Calculated properties

crystal; space group; case; method; electronic density of states near the Fermi level (within about 0.4 eV) [states/eV per atom]
trigonal Nb2TaC3; P-3m1, no. 164; Sb_{Nb}, substituted fraction x = 1/8; BLYP; 0.310